DFT-PBEsol run on Cu2GeSSe2 (Cmc21), +2.4% biaxial strain in the (010) plane finished: energy relative to the unstrained structure = 9.290 meV per atom, mean biaxial stress (tension positive) = 3.019 GPa
DFT-r2SCAN run on SrCaO₂ (I4₁/amd, No. 141), under uniaxial strain of +3% in the [110] direction finished: energy relative to the unstrained structure = 6.718 meV per atom, σ (uniaxial, tension positive) = 4.577 GPa
DFT-PBEsol run on BaNiO₂ (Cmcm, No. 63), +3.6% [001]/[010] shear strain finished: energy relative to the unstrained structure = 1.331 meV per atom, shear stress τ = 0.775 GPa
PET-OMAD-S (machine-learned potential) run on Ag2CuSbTe4 (I-42m), +2% uniaxial strain along [100], other dimensions held finished: energy relative to the unstrained structure = 1.986 meV per atom, σ (uniaxial, tension positive) = 1.077 GPa